## pristine RuAl(110), surface Al atom (bonded to 6 Ru and 3 Al, and to 2 C and Cr of the adsorbate; 0.1 Å below the adsorbate-free surface's top heavy atom; one of 2 alike) beside intact adsorbed Cr(CO)6, 1.00 nm⁻² coverage
r²SCAN+rVV10 results
remark: at best metastable, as a reacted form is lower
Al-Ru bond length (min): 2.46 Å
maximum bond distance r_max(Al–Ru): 2.63 Å
Al-Al bond length (min): 2.89 Å
longest Al–Al bond: 2.93 Å
bond length between surface Al and adsorbate C: 2.23 Å
bond length between surface Al and adsorbate Cr: 2.66 Å